We ran PBEsol on HSE06 geometries on a sulfur dopant on an oxygen site complexed with an interstitial hydrogen atom in low quartz (SiO2) (charge 0, spin 1/2, about C1 symmetry, nucleus: S with 2 Si at 2.08 to 2.09 Å and 1 H at 2.21 Å, part of the defect, 2.21 Å from the atom with the most spin) (remark: this charge is never the stable one; the sign means little, as η is near 1) and found that its e²Qq/h of ³³S is -15.2 MHz.
We ran LAK on r2SCAN geometries on a Zn atom (bonded to 4 O; 3.14 Å from the defect) at an O vacancy holding two H (charge +2; as one H on metal and a hydroxyl; the missing O was bonded to 4 Zn; nearest metals Zn at 1.9 Å, Zn at 2.0 Å, Zn at 2.2 Å, Zn at 2.4 Å and Zn at 2.7 Å) in amorphous In-Zn mixed oxide with a molar In-to-Zn ratio of 1:5 (remark: such values missed their lab check; a learned potential made the glass) and found that its nuclear quadrupole coupling constant C_Q of ⁶⁷Zn is 22.7 MHz.
When a lithium dopant on a gallium site complexed with a zinc dopant on a gallium site in beta-Ga2O3 in C2/m, monoclinic (charge 0, spin 1/2, on the Ga site with 4 O at a mean 1.84 Å and the Ga site with 4 O at a mean 1.84 Å, about C1 symmetry, nucleus: Zn with 4 O at 1.87 to 2.13 Å, part of the defect, 3.2 Å from the atom with the most spin) is calculated with HSE06 hybrid DFT, the eQV_zz/h (⁶⁷Zn) is 36.1 MHz, the η_EFG is 0.71, the spin density integrated over the atom's Voronoi cell is 0.000 electrons, the s-projected spin magnetization within the atom's PAW sphere is -0.002 electrons, the integrated p spin density inside the atomic PAW sphere is -0.002 electrons and the d-projected spin magnetization within the atom's PAW sphere is 0.004 electrons.
We ran RPBE//rev-vdW-DF2 on Al(CH3)2Cl on Al-precovered (14.9 nm⁻²), Al-terminated RuAl(100) (periodic surface cell of 1.07 square nanometres) (remark: the same calculation in rev-vdW-DF2 missed its lab check on clean surfaces; the layer is metastable) and found that its adsorption energy E_ads (negative = bound) is -0.54 eV and its adsorption energy relative to that on the clean surface (positive = destabilized) is 0.34 eV.
We ran DFT (PBEsol) on palladium atoms randomly occupying cobalt lattice sites in CoSi2 (cobalt silicide) in Fm-3m, cubic (Co-site fraction 9%, overall site fraction 2.9/100) and found that its rms displacement u_rms of atoms from their lattice sites is 0.07 angstrom and its largest principal lattice strain in any cell vs. the perfect crystal at the same volume (±2 points) is 0.5 %.
We ran RPBE//r2SCAN+rVV10 on the reaction HF(g) → HF(surface, split or whole) on TiO2-terminated (001) surface of tetragonal SrTiO3, bare before adsorbing 0.8 HF per nm² (in-plane supercell area: 1.21 nm2) (remark: not checked against measurements) and found that its ΔE_r averaged over coverage from 0 to this value is -1.62 eV.
When a sulfur dopant on an oxygen site complexed with a titanium dopant on a hafnium site in monoclinic HfO2 in P2_1/c, monoclinic (charge +1, spin 1/2, on the O site with 3 Hf at a mean 2.08 Å, about C1 symmetry, nucleus: Ti with 6 O at 1.87 to 2.45 Å and 1 S at 2.32 Å, part of the defect, 2.32 Å from the atom with the most spin) is calculated with HSE06 hybrid DFT (remark: this charge is never the stable one), the spin density integrated over the atom's Voronoi cell is 0.011 electrons and the d-projected spin magnetization within the atom's PAW sphere is 0.011 electrons.
We ran HSE06 (relaxed in HSE06) on V_O defect in amorphous In-Sn oxide, In/Sn = 5/1 (site mean) (remark: a learned potential made the glass; not checked against measurements; the RPA puts such levels lower in energy; some of its traps are shallow in r2SCAN, and may ionise in a larger cell; leaves out sites that trap nothing; at some sites another trap is over 1 eV lower) and found that its (0/2+) transition level below the conduction band is -0.73 eV and its CTL (+2/0) depth from the CBM, including any downhill hop at each charge is -0.97 eV.
When an O atom (bonded to 3 In and 1 Ga; 3.99 Å from the defect) at an O vacancy (charge 0; the missing O was bonded to 2 In and 1 Ga; nearest metals In at 1.4 Å, Ga at 1.8 Å, In at 2.9 Å, In at 3.3 Å and Zn at 3.5 Å) in a-In–Ga–Zn–O with cation ratio In:Ga:Zn = 3:1:1 is calculated with r2SCAN meta-GGA (remark: not checked against measurements; a learned potential made the glass; includes a lasting rearrangement of the glass; with the core hole its sign may differ), the initial-state O 1s core-level binding energy shift relative to the O average in the defect-free film is 0.58 eV and the initial-state chemical shift of the O 1s XPS binding energy from the same atom's defect-free value is 0.07 eV.
We ran r2SCAN meta-GGA on a phosphorus dopant on an oxygen site in ZnO (zinc oxide) (net magnetization 0 μB (q = +3), 1 μB (q = +2), metastable geometry for q = +3) (remark: the same atoms are lower as another defect; it has rearranged away from the named sites; one charge is never the lowest (negative U); one vibration describes it poorly; from an extrapolated curve; such barriers missed their lab check, and real ones can be far lower) and found that its classical electron trapping barrier from configuration-coordinate potential energy curves, defect charge +3 before capture is 1.06 eV, its non-radiative electron-capture barrier by Marcus theory, starting from charge state +3 is 0.29 eV, its classical barrier for hole capture at charge state +2 (configuration-coordinate diagram) is 1.24 eV and its Marcus barrier for valence-band hole capture by the +2 charge state is 0.08 eV.
When the band of the antisymmetric C-H stretch of CH3 bonded to Si (4 modes per cell) at the reacting site before the step O-H* + O-SiMe2(NMe2)* → (O)2SiMe2* + HNMe2 (earlier: SiMe2(NMe2)2 binds at O-H and loses NMe2 as HNMe2) on a-InGaZnO4 surface at a coverage of 6.9 OH/nm² (slab model with a cell area of 1.2 nm²) is calculated with r2SCAN+rVV10 (remark: such values missed their lab check in r2SCAN+rVV10; one small patch, and a learned potential made the glass), the harmonic vibrational frequency (intensity-weighted average) is 3099 cm⁻¹, the band position with Morse anharmonic correction is 2972 cm⁻¹ and the harmonic wavenumber ν̃ of the deuterated analogue (D instead of H) is 2291 cm⁻¹.
We ran r2SCAN with semicore states on an O atom (bonded to 2 Ga and 2 Zn at 1.88 to 2.13 Å) in a-In–Ga–Zn–O with cation ratio In:Ga:Zn = 1:3:6 (no defects, quench #6) (remark: such values missed their lab check; a learned potential made the glass) and found that its NQCC C_Q for ¹⁷O is -4.03 MHz.
When SiH2Cl2* → SiH2Cl* + Cl* on Si-precovered Co/Si-terminated CoSi(100) (13.7 Si/nm²) (periodic surface cell of 1.17 square nanometres) is calculated with r2SCAN+rVV10//rev-vdW-DF2 (remark: the same calculation in rev-vdW-DF2 missed its lab check on clean surfaces' barriers; the slab's lower magnetic state isn't used; it binds differently on the clean surface), the ΔE_TS relative to the clean surface (gas-phase reference for both) is 1.74 eV.
We ran r2SCAN+rVV10 on an iridium dopant on a bismuth site in tellurobismuthite (Bi2Te3) and found that its net atomic charge of Ir from Bader analysis, defect charge state 0 is -0.20 e.
We ran r2SCAN ΔSCF on r2SCAN+rVV10 geometries on a surface Ta atom (bonded to 10 Ta, and to O and C of the adsorbate; 0.1 Å above the adsorbate-free surface's top heavy atom; one of 5 alike) beside the adsorbed product of the step W(CO)5* → W(CO)4* + CO* (earlier: W(CO)6 dissociates at its bond to CO) on Ta(110) (clean surface) (surface coverage 0.81 nm⁻²) (remark: its lab check passed, but had no case like this; the product may have lower forms) and found that its Ta 4f7/2 core-level binding energy (CLBE, Fermi-level reference, aligned to one measured peak) is 22.30 eV, its Ta 4f7/2 chemical shift referenced to the substrate's own Ta 4f7/2 line is 0.73 eV, its initial-state part of BE(Ta 4f7/2) − BE(substrate Ta 4f7/2) is 0.78 eV and its final-state contribution to the Ta 4f7/2 core-level shift relative to the substrate peak is -0.05 eV.
When Br-precovered Mo(321) (6.3 Br per nm²) with adsorbed HBr (periodic surface cell of 1.11 square nanometres) is calculated with RPBE//rev-vdW-DF2 (remark: the same calculation in rev-vdW-DF2 missed its lab check on clean surfaces), the adsorption energy E_ads (negative = bound) is 0.14 eV.
We ran HSE06 on r2SCAN geometries on an In atom (neighbours O at 2.13, 2.16, 2.16, 2.24, 2.27 and 2.28 Å; nearest metal Ga at 2.94 Å; 1.95 Å from the defect) at an O vacancy (charge +2; the missing O was bonded to 2 In, 1 Ga and 1 Zn; nearest metals In at 1.9 Å, Ga at 2.0 Å, In at 2.6 Å, In at 2.9 Å and Zn at 3.2 Å) in a-In–Ga–Zn–O with cation ratio In:Ga:Zn = 3:1:2 (remark: such values missed their lab check, which had only other elements; a learned potential made the glass; includes a lasting rearrangement of the glass) and found that its ¹¹⁵In quadrupole coupling C_Q (eQV_zz/h) is 251 MHz and its quadrupolar asymmetry is 0.58.
When an O atom (bonded to 4 Zn at 1.92 to 2.16 Å) in amorphous In-Zn mixed oxide with a molar In-to-Zn ratio of 1:3 (no defects, quench #5) is calculated with LAK on r2SCAN geometries (remark: such values missed their lab check; a learned potential made the glass), the NQCC C_Q for ¹⁷O is -2.72 MHz.
We ran r2SCAN meta-GGA on Al-substituted polar orthorhombic ZrO2 with Al on 12.5% of cation sites and 3.12% of the O sites vacant to compensate it ((111) layer biaxially strained by +2%, one Zr28Al4O62 quasirandom cell, no configurational averaging) (remark: not checked against measurements; the polar phase is strongly distorted) and found that its a lattice parameter is 5.281 angstrom, its b-axis lattice constant is 5.066 angstrom and its c-axis lattice parameter is 5.115 angstrom.
When the reaction NH3(g) → NH2* + H* (dissociative adsorption) at the two atoms of one dimer (bare Ge and bare Ge) on otherwise Cl-covered Ge(001)-2×1 (2.56 nm² cell) is calculated with HSE06-D3(BJ)//r2SCAN+rVV10 with a ωB97M-V cluster correction (remark: not checked against measurements), the binding energy before reaction (negative if bound) is -1.89 eV and the energy of the product relative to the separated reactants is -1.30 eV.
When substitutional Ni on the Ga site at the P-core undissociated 60° dislocation in GaP (gallium phosphide) in F-43m, cubic (Burgers vector 1/2⟨110⟩, line along ⟨110⟩, glide plane (111), core structure: glide set, with a 5/7 ring and a single period, one defect per 15.4 Å of line) is calculated with dielectric-dependent r2SCAN hybrid on r2SCAN geometries (remark: the same calculation in r2SCAN missed its lab check in Si; includes the potential of a charged line, which depends on the cell), the binding energy to the dislocation (positive = attractive) for a mid-gap Fermi level, charge state +1 at the core and -1 in the bulk is 0.40 eV.
When As on Si's site at the Si core of the Frank partial of vacancy type in SiC in P63mc (4H polytype, Burgers vector 1/4[0001], line along ⟨11-20⟩, fault plane (0001), lowest core structure found, one defect per 12.3 Å of line) is calculated with r2SCAN meta-GGA, the nearest-neighbor distance of As at the dislocation core, charge state +1 is 1.92 angstrom, the q_Löwdin(As) at the dislocation core, defect charge q = +1 is 0.74 e, the distance of the lowest-energy site from the dislocation core centre, charge state +1 is 3.5 angstrom and the excess Voronoi cell volume in the defect-free core at its preferred segregation site (charge state +1) is 13.7 %.
When Nb on Al's site in Al4Sb3As in P-43m (an ordered alloy) is calculated with r2SCAN+rVV10 with HSE06 band edges (remark: such peaks were too low in GaN), the PL band maximum ħω_max for radiative capture of a CBM electron in charge state +1 is 1.01 eV.
When CH3(a) → CH2(a) + H(a) on the Si-terminated (110) face of Mo5Si3 is calculated with optB88-vdW//rev-vdW-DF2 (remark: the same calculation in rev-vdW-DF2 missed its lab check; the barrier may be too low, as DFT didn't follow the whole path), the forward barrier E_a,fwd, referenced to the adsorbed reactant is 0.92 eV.
We ran PBEsol on HSE06 geometries on a zinc dopant on an aluminum site complexed with a zinc dopant on an aluminum site in alpha-Al2O3 (charge 0, spin 1, about Ci symmetry, nucleus: O with 3 Al at 1.83 to 1.97 Å and 1 Zn at 2.10 Å, 2.61 Å from the atom with the most spin, mean of 2 alike) (remark: HSE06, which gave the structure, may spread the hole too far) and found that its isotropic ¹⁷O hyperfine constant A_iso is -3.18 MHz, its anisotropic ¹⁷O hyperfine coupling constant b (A∥ = a + 2b) is -5.91 MHz, its ¹⁷O NQCC is 1.81 MHz and its spin density integrated over the atom's Voronoi cell is 0.074 electrons.
We ran HSE06 hybrid DFT on H interstitial near the amorphous HfO2/amorphous SiO2 interface (on the a-HfO2 side, 4.0 Å from interface 1, bonds: 1 O at charge +2, 3 Hf at charge -1) (remark: one site in one model; its depth differs with its charge; this method missed its lab check; includes rebonding) and found that its mass-weighted structural difference between the equilibrium geometries in charge states +1 and -1 is 16.1 amu^½ Å.
When the gas-phase protolysis Pt(CH2CHCH2)2 + CH3C(O)OH → Pt(CH2CHCH2)(CH3C(O)O) + CH3CHCH2 is calculated with transition-state theory with Eckart tunneling on ωB97M-V//ωB97X-D3(BJ) (remark: this method missed its lab check on rates; part of the path wasn't followed, so the barrier may be higher), the log10 of the reaction efficiency k/k_coll at 100 °C in the high-pressure limit is -12.9, the log10 of the reaction efficiency k/k_coll at 200 °C in the high-pressure limit is -11.4, the log10 of the reaction efficiency k/k_coll at 300 °C in the high-pressure limit is -10.4 and the log10 of the reaction efficiency k/k_coll at 400 °C in the high-pressure limit is -9.7.
We ran r2SCAN ΔSCF on HSE06 geometries on an O atom (bonded to 1 H at 0.97 Å, 1 Ga at 1.99 Å, 1 Zn at 2.17 Å and 1 In at 2.20 Å; bonded to the added H; 3.2 Å into the amorphous InGaZnO4 from the interface) at Cu on Ga's site with added H (charge 0; spin moment 1 μB; 3.6 Å into the amorphous InGaZnO4 from the interface) in a stack of amorphous SiO2 on amorphous InGaZnO4 (model 2) (remark: atoms' shifts narrowly missed their lab check; one small model of the interface; the mean of any spin-split line; a lower structure may be missing) and found that its O 1s binding energy shift relative to the average inside the defect-free amorphous InGaZnO4 is 1.80 eV.
When the gas-phase abstraction Cu(hfac)(cod) + H → Cu(cyclo[CH2CH2CHCHCH2CHCHCH])(hfac) + H2 (cod: 1,5-cyclooctadiene, hfac: hexafluoroacetylacetonate) is calculated with ωB97M-V//ωB97X-D3(BJ) (remark: this method missed its lab check on activation energies), the ΔH‡(298 K) relative to separated reactants on the doublet surface is 18.7 kJ/mol.
When a Pbcn ZrO2 (100) slab in vacuum (6 cation layers) (indices w.r.t. 5.0×5.6×5.2 Å cell, O swapped for 2 F on both sides, 1× per side per 29 Å²) is calculated with one-shot HSE06 on r2SCAN+rVV10 orbitals and geometries (remark: this method missed its lab check; the Pbcn crystal isn't quite a minimum; the k-mesh can miss a band edge), the depth of the bulk valence band maximum below the average of the two surface vacuum levels is 9.79 eV.
We ran RPBE-D3//r2SCAN+rVV10 on EtSH adsorbed on bare anatase TiO2(001) (associative (non-dissociative) adsorption at 0.78 nm⁻²) (remark: not checked against measurements; the real surface's reconstruction is left out; the surface is metastable, as it has a lower form; at best metastable, as a reacted form is lower in r2SCAN+rVV10; a bond of the surface opens) and found that its adsorption energy (negative if bound) is -1.03 eV.
When an O atom (bonded to 2 Ga and 2 Zn; 3.04 Å from the defect) at an O vacancy (charge 0; the missing O was bonded to 3 Ga; nearest metals Ga at 1.5 Å, Ga at 1.9 Å, Ga at 2.2 Å, Ga at 3.1 Å and Zn at 3.4 Å) in amorphous Ga-Zn mixed oxide with a molar Ga-to-Zn ratio of 2:1 is calculated with HSE06 on r2SCAN geometries (remark: such values missed their lab check; a learned potential made the glass; includes a lasting rearrangement of the glass), the NQCC C_Q for ¹⁷O is 3.67 MHz.